We ran DFT-HSE06 on In$_{2}$CuAg$_{3}$ in Pm (+2.25% shear deformation between [001] and [010]) and found that its density of states within about 0.2 eV of the Fermi energy is 0.228 states/eV per atom, its strain energy E$_{s}$ is 1.033 meV per atom and its shear stress σ$_{s}$ is 0.713 GPa.

We ran vdW-DF-C09 on PdNiMg$_{2}$ in Fm$\bar{3}$m (using the Mg$_{2}$NiCu cell parameters) and found that its density of states within about 0.2 eV of the Fermi energy is 0.503 states/eV per atom, its ⟨v$_{F}$⟩ is 5.914 10⁵ m/s and its maximum local spin moment is 0.000 μB.